| compound | space group | system | method | remark | result |
|---|---|---|---|---|---|
| CuF3 | P6_322, No. 182 | - | DFT (r2SCAN) | - | unit-cell edge length a 4.692 Å; unit cell dimension c 4.453 Å; D_calc 4.716 g/cm3; mean nearest-neighbour (NN) spacing 1.882 Å |
| CaH2CdO2Cl2 | P3m1, No. 156 | - | DFT (r2SCAN) | - | static dielectric constant κ 7.4 |
| AlB2N3 | I-4m2, No. 119 | - | PBEsol on HSE06 bands + SOC | - | hole mobility perpendicular to the c axis at room temperature 93.71 cm²/(V s); out-of-plane (c-axis) hole mobility at room temperature 73.66 cm²/(V s); 300 K average hole mobility in the plane of the applied strain 83.68 cm²/(V s); mobility of holes along the normal to the strained plane at room temperature 93.71 cm²/(V s) |
| Al2Se3 | Cc, No. 9 | - | HLE16 | - | direction-averaged optical dielectric constant 4.735; static refractive index n(0) averaged over directions 2.176 |
| A15 Mo3Ir | - | pressurized to 7.5 GPa | MACE-MPA-0 (machine-learned potential) | - | atomic volume 14.9 A^3/atom |
| HfSn2Se6 | R-3, No. 148 | pressurized to 2 GPa | HSE06+D3(BJ) | - | softest optical mode frequency at q = 0 (negative if unstable) 38.07 cm-1 |
| LiIrS2 | P-3m1, No. 164 | - | PET-OMAD-S (machine-learned potential) | - | atomic volume 15.6 A^3/atom |
| NaTaN2 | R-3m | at 2.5 GPa | DFT-PBEsol | without LO-TO splitting | highest Γ-point phonon frequency 673 cm-1 |
| SrWS4 | I41/a | on the lattice of CaWS4 | DFT-PBEsol | - | theoretical minimum direct energy gap 0.981 eV |
| Al2Tl2SSe3 | P3m1 | - | DFT-PBEsol | - | softest optical mode frequency at q = 0 (negative if unstable) 31.43 cm-1 |
| Na2MgZrS4 | P2/m, No. 10 | - | hybrid DFT (HSE06) | - | theoretical band gap 2.00 eV |
| In5AlAs2Sb4 | P3m1, No. 156 | - | DFT-PBEsol | without LO-TO splitting | highest Γ-point phonon frequency 334 cm-1 |